DFT results

DFT-PBEsol gives PdPtZnTe6 (space group #149) a formation energy of -0.29 eV/atom.
DFT-PBEsol gives Au4Pd4Ge (space group #139) a density of states within about 0.2 eV of the Fermi level of 0.406 states/eV per atom, a shear modulus (Hill average) of 37.40 GPa, a Young's modulus (Hill average) of 104.7 GPa, an elastic constant C11 of 273.2 GPa, an elastic constant C12 of 120.2 GPa and an elastic constant C13 of 149.2 GPa.
MACE-MPA-0 (machine-learned potential) gives Zr2Ni2GeSb (space group #122) an elastic constant C44 of 79.91 GPa, a Poisson's ratio (Hill average) of 0.279, a longitudinal speed of sound in a polycrystal of 5.871 km/s, a transverse speed of sound in a polycrystal of 3.252 km/s and an elastic Debye temperature of 411.1 K.
DFT (r2SCAN) gives In3AlNSb3 (space group #156) a density of 5.472 g/cm³, a mean distance to the nearest neighbour of 2.536 Å, a lattice constant a of 4.293 Å, a lattice constant c of 14.27 Å and a mean distance from the Sb site to its 4 nearest neighbours of 2.735 Å.
Experiment gives unstrained Cr3Se4 (C2/m) an ordered moment of 4 μB (for Cr, 4.2 K, Cr I site). HISS predicts that Cr3Se4 (space group #2) (under biaxial strain of -1.5% in the (001) plane) has a largest spin moment on one atom of 3.348 μB.
DFT-PBEsol gives CuBeSe2 (space group #122) (-1% [110] uniaxial strain) a density of states within about 0.2 eV of the Fermi level of 0.658 states/eV per atom, an energy relative to the unstrained cell of 0.431 meV/atom and a uniaxial stress, positive in tension of -0.654 GPa.
SevenNet-0 (machine-learned potential) predicts that CoAg7 (space group #139) has a formation energy of 0.19 eV/atom.
When BaB6 (Pm-3m) is measured, the Debye temperature is 824 K. PET-MAD-S 1.6 (machine-learned potential) gives BaB6 (space group Pm-3m) a longitudinal speed of sound in a polycrystal of 8.271 km/s, a transverse speed of sound in a polycrystal of 5.112 km/s and an elastic Debye temperature of 752.0 K.
DFT-PBEsol predicts that WAu3 (space group #194) has a formation energy of 0.48 eV/atom.
DFT-PBEsol predicts that Ba2CaSe2F2 (space group P-4m2) has a lowest optical phonon at the zone centre (negative if imaginary) of 56.36 cm⁻¹, a mean electronic relative permittivity of 4.207, a long-wavelength refractive index (mean over directions) of 2.051 and a birefringence (extraordinary less ordinary index) of -0.103.
HSE06+D3 predicts that Hf2Sn3S6Se4 (space group #156) (under 3 GPa pressure) has an electron effective mass of 0.49 m_e.
HISS predicts that Sr2PtIn3Ga4 (space group #115) has a computed band gap of 0.00 eV.